DFT results

tetragonal Zr2AlSiSe2 (P-4m2) | r²SCAN | net magnetization: 0.00 μB/atom
monoclinic V2Ti2C3 (C2/m) | r²SCAN | net magnetization: 0.00 μB/atom
ZnAlCrS4 (P4122) | r²SCAN | net magnetization: 0.00 μB/atom
monoclinic Pb15Zr16O48Te (C2) | HSE06 | net magnetization: 0.00 μB/atom
monoclinic AlIn6Bi4TlS18 (Pm) | HSE06+D3 | net magnetization: 0.00 μB/atom
orthorhombic PtPa3 (Pnma) | r²SCAN | net magnetization: 0.00 μB/atom
rhombohedral Mo2CdMgSr2Ba2O12 (R-3) | r2SCAN+rVV10 | net magnetization: 0.00 μB/atom
CdAl3SiN5 (P21) | HSE06 | net magnetization: 0.00 μB/atom
hexagonal CuAc3SiSe7 (P63) | r2SCAN+rVV10 | net magnetization: 0.00 μB/atom
Ir5Au2Ga5 (P4mm) | r²SCAN | net magnetization: 0.00 μB/atom
trigonal YGd2HO3ClF (P-3m1) | r2SCAN+rVV10 | net magnetization: 0.00 μB/atom
Cu4S3 (P63/m) | PBEsol | net magnetization: 0.00 μB/atom
orthorhombic MgRb2SiS4 (Fddd) | HSE06 | net magnetization: 0.00 μB/atom
cubic AcP (Fm-3m) | r2SCAN+rVV10 | net magnetization: 0.00 μB/atom
tetragonal TiO2 (I4/mmm) | r²SCAN | net magnetization: 0.00 μB/atom
Ag4PbBi2CdCr16O56 (I4) | r²SCAN | net magnetization: 0.00 μB/atom
rhombohedral NaZr8TaC8Bi2 (R-3m) | r²SCAN | net magnetization: 0.00 μB/atom
Sc3B5Bi (P-3m1) | r²SCAN | net magnetization: 0.00 μB/atom
Ag2SiTe2Se (Cmc21) | HSE06+D3 | net magnetization: 0.00 μB/atom
Al2CO (Pna21) | r²SCAN | net magnetization: 0.00 μB/atom
tetragonal GaRbO2 (I-42d) | HSE06 | net magnetization: 0.00 μB/atom
orthorhombic MgYLi4N3 (C222) | r²SCAN | net magnetization: 0.00 μB/atom
Mn4SnSe8 (F-43m) | r²SCAN | net magnetization: 1.20 μB/atom
Sc2Hf4ZrNbN8 (P4/mmm) | r²SCAN | net magnetization: 0.00 μB/atom
rhombohedral SnInI3 (R-3) | r2SCAN+rVV10 | net magnetization: 0.00 μB/atom
Cu6Au3Ge (P21/m) | r²SCAN | net magnetization: 0.00 μB/atom
Sc2Fe3Si5 (P4/mnc) | r²SCAN (remark: the magnetic order is undecided) | net magnetization: 0.00 μB/atom
monoclinic TiMg11GdSi11O36 (Pm) | r²SCAN (remark: the magnetic order is undecided) | net magnetization: 0.10 μB/atom
MgCdAlSi2N5 (P1) | HSE06 | net magnetization: 0.00 μB/atom
cubic Be12Zn4Se15 (I-43m) | r2SCAN+rVV10 | net magnetization: 0.00 μB/atom
triclinic Ti3Cu2O7 (P-1) | r²SCAN | net magnetization: 0.00 μB/atom
monoclinic Sn3GeO8 (C2/c) | r²SCAN | net magnetization: 0.00 μB/atom